{"formula": "Fe3Co4Pt3Ni2", "sg": "No. 6", "case": "Cu_{Ni} (13-fold site), 1 in every 6 substituted", "xc": "optPBE-vdW", "mean density of states in a window of roughly ±0.4 eV centred on EF [states/eV per atom]": 1.021, "spin polarisation near the Fermi level [%]": -55.68, "M_tot per cell [μB]": 52.47, "largest local spin magnetic moment μ_spin [μB]": 2.779}
{"formula": "Ba6ZnIn3Ge4", "sg": "No. 5", "xc": "LDA", "mean density of states in a window of roughly ±0.4 eV centred on EF [states/eV per atom]": 0.522}
{"formula": "ScAl2Si", "sg": "No. 119", "case": "Pb_{Si}, doped with 20% lead", "xc": "r²SCAN+SOC", "mean density of states in a window of roughly ±0.4 eV centred on EF [states/eV per atom]": 0.347}
{"formula": "Sc3GaCN", "sg": "No. 164", "xc": "optB88-vdW", "mean density of states in a window of roughly ±0.4 eV centred on EF [states/eV per atom]": 0.597}
{"formula": "Ba3ZrRu2O9", "sg": "No. 194", "xc": "PBEsol", "mean density of states in a window of roughly ±0.4 eV centred on EF [states/eV per atom]": 0.475}
{"formula": "CaIn3", "sg": "No. 194", "case": "Hf_{Ca}, 1 in every 6 substituted", "xc": "r2SCAN", "mean density of states in a window of roughly ±0.4 eV centred on EF [states/eV per atom]": 0.446}
{"formula": "Pd7In", "sg": "No. 225", "case": "Pb_{In}, 1 in every 4 substituted", "xc": "r²SCAN+SOC", "mean density of states in a window of roughly ±0.4 eV centred on EF [states/eV per atom]": 1.125}
{"formula": "Ag5Cu4", "sg": "No. 146", "xc": "HSE12s", "mean density of states in a window of roughly ±0.4 eV centred on EF [states/eV per atom]": 0.236}
{"formula": "Mg2ZrPt3", "sg": "No. 123", "case": "V_{Pt}⁰ (next to 4 Mg, 4 Pt and 4 Zr), 24 atoms/cell", "xc": "MS-B86bl", "mean density of states in a window of roughly ±0.4 eV centred on EF [states/eV per atom]": 0.517}
{"formula": "La3Ga3Al", "sg": "P-1", "case": "neutral Al vacancy, 28-atom cell", "xc": "HSEsol", "mean density of states in a window of roughly ±0.4 eV centred on EF [states/eV per atom]": 0.578}
{"formula": "HfWSi", "sg": "No. 62", "case": "Nb_{Hf}, 1 in every 8 substituted", "xc": "LAK", "mean density of states in a window of roughly ±0.4 eV centred on EF [states/eV per atom]": 0.385}
{"formula": "K2Mo3As3", "sg": "No. 187", "case": "P_{As} (site 1 of 2), 1 in every 12 substituted", "xc": "HSE06", "mean density of states in a window of roughly ±0.4 eV centred on EF [states/eV per atom]": 0.307}
{"formula": "Sr3Zr2RuO9", "sg": "P4/mmm", "case": "neutral O interstitial, 30-atom cell", "xc": "PBEsol", "mean density of states in a window of roughly ±0.4 eV centred on EF [states/eV per atom]": 0.258, "spin polarisation near the Fermi level [%]": -8.37, "M_tot per cell [μB]": 5.742, "largest local spin magnetic moment μ_spin [μB]": 1.107}
{"formula": "Ag8Cu", "sg": "P-31m", "case": "neutral Cu-on-Ag antisite (next to 9 Ag and 3 Cu), 27-atom cell", "xc": "HSE06", "remark": "doubtful", "mean density of states in a window of roughly ±0.4 eV centred on EF [states/eV per atom]": 0.271}
{"formula": "LaOsGe3", "sg": "No. 107", "xc": "revTPSS", "mean density of states in a window of roughly ±0.4 eV centred on EF [states/eV per atom]": 0.360}
{"formula": "ScZrSnC", "sg": "No. 187", "case": "Zr_{Sc}⁰, 32 atoms/cell", "xc": "LDA", "mean density of states in a window of roughly ±0.4 eV centred on EF [states/eV per atom]": 0.336}
{"formula": "Co2Al5", "sg": "No. 194", "case": "Cu_{Al} (next to 6 Al and 6 Co), 1 in every 20 substituted", "xc": "SOGGA11", "mean density of states in a window of roughly ±0.4 eV centred on EF [states/eV per atom]": 0.426}
{"formula": "ScZrRuFe", "sg": "No. 216", "xc": "r2SCAN", "remark": "doubtful", "mean density of states in a window of roughly ±0.4 eV centred on EF [states/eV per atom]": 0.793}
{"formula": "MnAl12", "sg": "Im-3", "case": "Pb substituting for Mn, 1 in 4", "xc": "r²SCAN+rVV10", "mean density of states in a window of roughly ±0.4 eV centred on EF [states/eV per atom]": 0.353}
{"formula": "Zn3Al3Ga2", "sg": "No. 166", "xc": "HSE06", "remark": "doubtful: it relaxed to a cell whose proportions differ from the given one's by over 8%", "mean density of states in a window of roughly ±0.4 eV centred on EF [states/eV per atom]": 0.286, "maximum zone-centre vibrational frequency of the computational cell [cm^-1]": 302.4, "mixing energy relative to Zn3Ga5 and Zn3Al5 in the R-3m structure [meV atom⁻¹]": 4.313}
{"formula": "Rh2AgSe4", "sg": "No. 141", "case": "Ag_{Rh}⁰, 28 atoms/cell", "xc": "HSE06", "mean density of states in a window of roughly ±0.4 eV centred on EF [states/eV per atom]": 0.403}
{"formula": "Ti2RhPtGa2", "sg": "P-6m2", "xc": "N12", "mean density of states in a window of roughly ±0.4 eV centred on EF [states/eV per atom]": 0.611}
{"formula": "Y4PtIn3", "sg": "No. 123", "case": "Au_{Pt}, 1 in every 4 substituted", "xc": "r2SCAN", "mean density of states in a window of roughly ±0.4 eV centred on EF [states/eV per atom]": 0.550}
{"formula": "Mg4Pt5Al", "sg": "No. 123", "xc": "r2SCAN", "mean density of states in a window of roughly ±0.4 eV centred on EF [states/eV per atom]": 0.231}
{"formula": "NbMoN2", "sg": "Pmma", "case": "neutral N vacancy (next to 2 Mo and 4 Nb), 32-atom cell", "xc": "HSE06", "mean density of states in a window of roughly ±0.4 eV centred on EF [states/eV per atom]": 0.343}
{"formula": "GeSi7", "sg": "No. 166", "xc": "BLYP", "mean density of states in a window of roughly ±0.4 eV centred on EF [states/eV per atom]": 0.465}
{"formula": "Sr2TiAlO6", "sg": "No. 225", "case": "Y_{Sr}, 1 in every 8 substituted", "xc": "r2SCAN", "mean density of states in a window of roughly ±0.4 eV centred on EF [states/eV per atom]": 0.379}
{"formula": "CoPt2Ni", "sg": "No. 25", "case": "Pt_{Ni}⁰, 32 atoms/cell", "xc": "PBEsol", "mean density of states in a window of roughly ±0.4 eV centred on EF [states/eV per atom]": 1.234, "spin polarisation near the Fermi level [%]": -41.57, "M_tot per cell [μB]": 25.94, "largest local spin magnetic moment μ_spin [μB]": 1.933}
{"formula": "Ge3Si7C2", "sg": "No. 8", "case": "V_{Ge}⁰ (next to 4 Si), 36 atoms/cell", "xc": "HSE06", "mean density of states in a window of roughly ±0.4 eV centred on EF [states/eV per atom]": 0.050}
{"formula": "Ti3CrPt12", "sg": "No. 123", "xc": "MS1", "mean density of states in a window of roughly ±0.4 eV centred on EF [states/eV per atom]": 0.551, "spin polarisation near the Fermi level [%]": 29.52, "largest local spin magnetic moment μ_spin [μB]": 3.363}
{"formula": "TcF2Cl2", "sg": "No. 65", "case": "Cl_{Tc}⁰, 30 atoms/cell", "xc": "rVV10", "mean density of states in a window of roughly ±0.4 eV centred on EF [states/eV per atom]": 0.920}
{"formula": "ScZrZn2", "sg": "No. 123", "case": "V_{Sc}⁰, 32 atoms/cell", "xc": "HSE06", "mean density of states in a window of roughly ±0.4 eV centred on EF [states/eV per atom]": 0.609}